Within LDA, neutral carbon on the aluminum site in P-Ti3AlC (35-atom cell, μ_i = μ_i(pure element)) (remark: doubtful: it includes the strain energy of another functional's geometry) is found to have a ΔE_f of 2.96 eV.

Neutral palladium on the iron site in FePdSi4 (R-3m, No. 166) (24-atom cell, μ_i = μ_i(pure element)) was studied in SCAN (remark: doubtful: it includes the strain energy of another functional's geometry), where its ΔE_f equals 0.15 eV.

Within r2SCAN+rVV10, a neutral indium interstitial in ScInSi2O7 (C2, No. 5) (33-atom cell, μ_i = μ_i(pure element)) (remark: doubtful: it includes the strain energy of another functional's geometry) is found to have a ΔE_f of 4.41 eV.

Within LDA, a neutral missing tin atom in SnSi5 (P21/m, No. 11) (24-atom supercell, Sn-rich conditions) (remark: doubtful: it includes the strain energy of another functional's geometry) is found to have a ΔE_f of 3.55 eV.

Within GGA-PBEsol, a neutral O vacancy in Ba2BiSbO4Cl2 (Amm2) (30-atom cell, from the pure elements) (remark: doubtful: it includes the strain energy of another functional's geometry) is found to have a ΔE_f of 3.94 eV.

Within SevenNet-0 (machine-learned potential), a neutral As vacancy (site 2 of 2) in Al4PSbAs2 (I-4) (32-atom cell, from the pure elements) is found to have a ΔE_f of 3.03 eV.

A neutral missing silicon atom (site 5 of 9) in ordered Ge0.1Si0.9 (Cm, No. 8) (30-atom supercell, Si-rich conditions) was studied in r²SCAN (remark: doubtful), where its ΔE_f equals 3.90 eV.

Neutral interstitial oxygen in GaAl2P2As (Imm2, No. 44) (30-atom cell, μ_i = μ_i(pure element)) was studied in GGA-PBEsol, where its ΔE_f equals -2.08 eV.

A neutral H interstitial in LaYTa2O8 (C2) (24-atom cell, from the pure elements) was studied in SevenNet-l3i5 (machine-learned potential), where its ΔE_f equals 1.63 eV.

A neutral missing oxygen atom (5-fold site) in SrBe3O4 (P-62c, No. 190) (48-atom cell, μ_i = μ_i(pure element)) was studied in LDA (remark: doubtful: it includes the strain energy of another functional's geometry), where its ΔE_f equals 7.50 eV.

Within GGA-PBEsol, a neutral missing tellurium atom in a sheet of GaGeTe (24-atom cell, μ_i = μ_i(pure element)) is found to have a ΔE_f of 2.49 eV.

Within SevenNet-l3i5 (machine-learned potential), a neutral missing boron atom (next to 6 B) in B6P (R-3m, No. 166) (28-atom supercell, P-rich conditions) is found to have a ΔE_f of 2.57 eV.

Within SevenNet-0 (machine-learned potential), neutral interstitial boron in RuNi (R-3m, No. 166) (32-atom supercell, Ni-rich conditions) is found to have a ΔE_f of -0.47 eV.

Within GGA-PBEsol, a neutral missing indium atom in ordered Sc0.75In0.25N (R-3m, No. 166) (32-atom cell, μ_i = μ_i(pure element)) is found to have a ΔE_f of 4.90 eV.

A neutral oxygen interstitial in CsLiSO4 (P63, No. 173) (28-atom cell, μ_i = μ_i(pure element)) was studied in r2SCAN+D3(BJ) (remark: doubtful: it includes the strain energy of another functional's geometry), where its ΔE_f equals 1.88 eV.

Within GGA-PBE, a neutral F interstitial in Cu2ZnO4 (Fddd) (28-atom cell, from the pure elements) is found to have a ΔE_f of 0.51 eV.

Within MACE-MPA-0 (machine-learned potential), a neutral barium interstitial in ordered BaZr0.5Ti0.5O3 (Fm-3m, No. 225) (30-atom cell, μ_i = μ_i(pure element)) is found to have a ΔE_f of 9.67 eV.

A neutral As-on-Nb antisite (site 2 of 3) in Nb4AsP3 (C2) (32-atom cell, from the pure elements) was studied in r2SCAN+D3(BJ) (remark: doubtful: it includes the strain energy of another functional's geometry), where its ΔE_f equals 4.46 eV.

Within rev-vdW-DF2, a neutral Te vacancy in TaMoS2Te2 (P-6m2) (24-atom cell, from the pure elements) is found to have a ΔE_f of 0.75 eV.

Within GGA-PBE, neutral aluminum on the phosphorus site (next to 1 Al and 3 In) in ordered In0.5Ga0.25Al0.25P (P3m1, No. 156) (32-atom cell, μ_i = μ_i(pure element)) (remark: doubtful: it includes the strain energy of another functional's geometry) is found to have a ΔE_f of 2.86 eV.

Within r²SCAN, neutral tin on the calcium site in CaLaSn (P63/mmc, No. 194) (36-atom cell, μ_i = μ_i(pure element)) is found to have a ΔE_f of 0.28 eV.

Within GGA-PBEsol, a neutral oxygen interstitial in wurtzite MgO (P63mc, No. 186) (36-atom supercell, O-rich conditions) is found to have a ΔE_f of 1.35 eV.

Within PET-MAD-S 1.6+D3(BJ) (machine-learned potential), neutral selenium on the sulfur site in MoSSe (P-6m2, No. 187) (24-atom cell, μ_i = μ_i(pure element)) is found to have a ΔE_f of 0.46 eV.

A neutral missing titanium atom (next to 6 Se) in TiMoSSe3 (P3m1, No. 156) (36-atom cell, μ_i = μ_i(pure element)) was studied in PBE+D3(BJ), where its ΔE_f equals 4.81 eV.